DFT results

## monoclinic hafnium oxide (P2<sub>1</sub>/c), In-In pair (In<sub>Hf</sub>–In<sub>Hf</sub>), charge 0, atom: In with 7 O at 2.09 to 2.42 Å, part of the defect
r2SCAN results
In Bader charge q (ground state): 2.00 e

## hydroxylated bixbyite In<sub>2</sub>O<sub>3</sub>(111) surface with 3.4 bridging OH groups per nm², surface In atom (bonded to 5 O; 1.3 Å below the adsorbate-free surface's top heavy atom) beside the adsorbed product of the step O-H* + ZrCp(NMe2)3 → O-Zr(C5H5)(NMe2)2* + HNMe2, 0.56 nm⁻² coverage
r²SCAN on r²SCAN+rVV10 geometries results
remark: the product may have lower forms
ground-state q<sub>Bader</sub>(In): 1.88 e
Bader charge on core-ionised In, counting the hole's positive charge: 2.27 e